Calculations on PtSn₂Zr₂Se₁₀ [P3m1] with DFT (LDA) (remark: doubtful: it includes the strain energy of another functional's geometry) yield a formation energy of -0.74 eV atom⁻¹. Calculations on CoErC [P4₂/mmc] (uniaxially strained by +0.8% along [100]) with DFT (r2SCAN) (remark: doubtful: the cells may be in different spin or electronic states, so their differences needn't come from the stated change) yield a DOS within ~0.2 eV of EF of 0.584 states/eV per atom, a spin polarisation of the electronic states near the Fermi level of -42.78 %, a largest atomic spin magnetic moment of 2.919 Bohr magnetons, an energy relative to the unstrained structure of 12.88 meV per atom and a uniaxial stress σ (positive in tension) of 2.717 GPa. Calculations on Sc4AlInSi4 [P4/m] (+6.75% shear strain between [110] and [001]) with r2SCAN+rVV10 yield a reflectivity at 589 nm of 51.74 %, a n(589 nm) of 3.785, a k (589 nm) of 2.911, a n(193 nm) of 1.559 and a k (193 nm) of 2.378. Calculations on MoVS₂Se₂ [R3m] with rev-vdW-DF2 yield a formation energy of -0.87 eV atom⁻¹. With SevenNet-0 (machine-learned potential), we obtain for AlIn₂Sb₃ [Cm] a formation energy of -0.13 eV atom⁻¹. Calculations on Sr4CaHg [P4/mmm] with DFT (PBEsol) yield a B0 of 17 GPa. With hybrid DFT (HSE06), we obtain for FeRuBa₂O₆ [Fm-3m] (uniaxially strained by +1.5% along [111]) a net magnetic moment μ of 0.80 μB per atom. With RPA@r2SCAN, we obtain for Cd₃Zr [Pm-3m] a formation energy of -0.15 eV atom⁻¹. With SCAN+rVV10, we obtain for CrTlO₂Cl₂ [Pmm2] (spin-polarized, FM) a net magnetic moment μ of 0.50 μB per atom. With hybrid DFT (HSE06), we obtain for Ag2CuAl4 [R3m] (-3% biaxial strain in the (0001) plane, other dimensions held) an energy relative to the unstrained structure of 20.89 meV per atom and a mean in-plane normal stress in the tension-positive convention of -7.571 GPa. Calculations on Y7In2Se3 [C2/m] (+3% biaxial strain in the (001) plane, other dimensions held) with DFT (LDA) yield a computed E_gap of 0.00 eV. With SCAN+rVV10, we obtain for TiSn2 [Fddd] (remark: doubtful: it includes the strain energy of another functional's geometry) a formation energy of -0.29 eV atom⁻¹.